| Compound | Space group | Case | Method | Calculated band gap Eg [eV] | experimental value |
|---|---|---|---|---|---|
| Nb2Ta2SiTe4 | C2/m, no. 12 | spin-paired calculation | r2SCAN+rVV10 | 0.00 | - |
| TlCs2SbCl6 | Fm-3m, no. 225 | - | hybrid DFT (HSE06) | 1.84 | - |
| FePS | P2_1/c, no. 14 | - | hybrid DFT (HSE06) | 1.22 | band gap = 0.25 eV (arsenopyrite type, ceramic, thermal gap, from resistivity above 500 K, resistivity vs temperature) |
| ZnNa2SiS4 | Pc, no. 7 | - | hybrid DFT (HSE06) | 4.31 | - |